Simulation summary

When the reaction CCH2CH2C* + O* → CCH2CHC* + OH* on Ru(0001) is calculated with rev-vdW-DF2 (remark: this method missed its lab check), the activation barrier with respect to the separately adsorbed reactants is 1.53 eV.
We ran optB88-vdW//rev-vdW-DF2 on the Langmuir–Hinshelwood step cyclo[CH(O)CHCHCHCHCH](a) + O(a) → cyclo[CCHCH(O)CHCHCH](a) + OH(a) over Mo(321) (remark: the same calculation in rev-vdW-DF2 missed its lab check) and found that its activation barrier with respect to the separately adsorbed reactants is 1.56 eV.